First-principles data

compound; symmetry; case; theory; result
AlB2-type MgB2; P6/mmm; -; LDA; "in-plane ρλ product 8.158 10⁻¹⁶ Ω m²; ρλ figure of merit for c-axis transport 10.38 10⁻¹⁶ Ω m²"
Y2C (yttrium hypocarbide); R-3m; -; r2SCAN; "in-plane ρλ product 16.73 10⁻¹⁶ Ω m²; ρλ figure of merit for c-axis transport 51.16 10⁻¹⁶ Ω m²"
Ti2NbCN2; P3m1; -; PBEsol; "in-plane ρλ product 8.126 10⁻¹⁶ Ω m²; ρλ figure of merit for c-axis transport 8.557 10⁻¹⁶ Ω m²; VRH Poisson's ratio 0.231; longitudinal acoustic velocity (polycrystalline average) 9.386 km/s; isotropic aggregate V_S 5.554 km/s; Debye temperature Θ_D from the average sound velocity 852.9 K"
MoTaCN; P4/mmm; -; PBEsol; "in-plane ρλ product 4.436 10⁻¹⁶ Ω m²; ρλ figure of merit for c-axis transport 9.473 10⁻¹⁶ Ω m²"
rock salt hafnium(III) nitride; -; biaxial ε_∥ = +3%, (001) plane; r2SCAN; "in-plane ρλ product 7.047 10⁻¹⁶ Ω m²; ρλ figure of merit for c-axis transport 6.438 10⁻¹⁶ Ω m²; strain energy 39.00 meV atom⁻¹; mean biaxial stress (tension positive) 16.81 GPa"
InPd2Sb; P-6m2; same cell size and shape as InCu2Sb; PBEsol; "in-plane ρλ product 7.231 10⁻¹⁶ Ω m²; ρλ figure of merit for c-axis transport 18.18 10⁻¹⁶ Ω m²"
AgTi3; I4/mmm; -; PBEsol; "in-plane ρλ product 8.262 10⁻¹⁶ Ω m²; ρλ figure of merit for c-axis transport 15.67 10⁻¹⁶ Ω m²"
hexagonal close-packed elemental lithium; -; -; PBEsol; "in-plane ρλ product 9.501 10⁻¹⁶ Ω m²; ρλ figure of merit for c-axis transport 10.01 10⁻¹⁶ Ω m²"
HfMoN2; P-6m2; same cell size and shape as HfNbN2; PBEsol; "in-plane ρλ product 8.781 10⁻¹⁶ Ω m²; ρλ figure of merit for c-axis transport 10.74 10⁻¹⁶ Ω m²"
AgCd; Pm-3m; +2.4% uniaxial strain along [111]; LDA; "in-plane ρλ product 8.830 10⁻¹⁶ Ω m²; ρλ figure of merit for c-axis transport 8.566 10⁻¹⁶ Ω m²; stress along the uniaxial loading direction (positive for tension) 3.221 GPa"
SnAs (tin monoarsenide); I4mm; -; PBE; "in-plane ρλ product 9.500 10⁻¹⁶ Ω m²; ρλ figure of merit for c-axis transport 82.01 10⁻¹⁶ Ω m²"
TiMoC; P3m1; -; PBEsol; "in-plane ρλ product 19.19 10⁻¹⁶ Ω m²; ρλ figure of merit for c-axis transport 17.64 10⁻¹⁶ Ω m²"
MoTaW2; P4/mmm; same cell size and shape as TiTaW2; PBEsol; "in-plane ρλ product 9.992 10⁻¹⁶ Ω m²; ρλ figure of merit for c-axis transport 9.754 10⁻¹⁶ Ω m²"
L12 HfIr3; -; biaxial ε_∥ = +1.2%, (001) plane; r2SCAN; "in-plane ρλ product 8.754 10⁻¹⁶ Ω m²; ρλ figure of merit for c-axis transport 7.728 10⁻¹⁶ Ω m²; strain energy 6.217 meV atom⁻¹; mean biaxial stress (tension positive) 5.165 GPa"
TiTaC; P3m1; same cell size and shape as TiWC; PBEsol; "in-plane ρλ product 7.570 10⁻¹⁶ Ω m²; ρλ figure of merit for c-axis transport 9.070 10⁻¹⁶ Ω m²"
NiAs-type IrSn; P63/mmc; biaxial ε_∥ = -0.8%, (0001) plane; r2SCAN; "in-plane ρλ product 9.853 10⁻¹⁶ Ω m²; ρλ figure of merit for c-axis transport 14.84 10⁻¹⁶ Ω m²; strain energy 2.038 meV atom⁻¹; mean biaxial stress (tension positive) -2.101 GPa"
TaC2; P6/mmm; on the lattice of TaB2; LDA; "in-plane ρλ product 4.204 10⁻¹⁶ Ω m²; ρλ figure of merit for c-axis transport 4.586 10⁻¹⁶ Ω m²"
Cu; Fm-3m; +1.6% biaxial strain in the (001) plane, other dimensions held; PBE; "in-plane ρλ product 6.884 10⁻¹⁶ Ω m²; ρλ figure of merit for c-axis transport 6.944 10⁻¹⁶ Ω m²; strain energy 4.624 meV atom⁻¹; mean biaxial stress (tension positive) 4.200 GPa"
AuCu3-type YPt3; -; (001) plane strained biaxially by +2%, remaining dimensions unchanged; r2SCAN; "in-plane ρλ product 11.44 10⁻¹⁶ Ω m²; ρλ figure of merit for c-axis transport 11.24 10⁻¹⁶ Ω m²; strain energy 16.32 meV atom⁻¹; mean biaxial stress (tension positive) 7.278 GPa"
2H-metallic silver; -; biaxial ε_∥ = -0.5%, (0001) plane; PBE; "in-plane ρλ product 8.423 10⁻¹⁶ Ω m²; ρλ figure of merit for c-axis transport 8.994 10⁻¹⁶ Ω m²; mean biaxial stress (tension positive) -0.839 GPa"
L10 PdAu; P4/mmm; -; LDA; "in-plane ρλ product 7.995 10⁻¹⁶ Ω m²; ρλ figure of merit for c-axis transport 11.60 10⁻¹⁶ Ω m²; VRH Poisson's ratio 0.404; longitudinal acoustic velocity (polycrystalline average) 4.000 km/s; isotropic aggregate V_S 1.603 km/s; Debye temperature Θ_D from the average sound velocity 217.9 K"
Ti2Ag; I4/mmm; -; r2SCAN; "in-plane ρλ product 18.15 10⁻¹⁶ Ω m²; ρλ figure of merit for c-axis transport 10.75 10⁻¹⁶ Ω m²"
AlMoC2; P-6m2; same cell size and shape as AlNbC2; PBEsol; "in-plane ρλ product 16.72 10⁻¹⁶ Ω m²; ρλ figure of merit for c-axis transport 8.290 10⁻¹⁶ Ω m²"
TiNbB; P3m1; -; r2SCAN; "in-plane ρλ product 10.75 10⁻¹⁶ Ω m²; ρλ figure of merit for c-axis transport 33.55 10⁻¹⁶ Ω m²; VRH Poisson's ratio 0.286; longitudinal acoustic velocity (polycrystalline average) 6.338 km/s; isotropic aggregate V_S 3.469 km/s; Debye temperature Θ_D from the average sound velocity 472.4 K"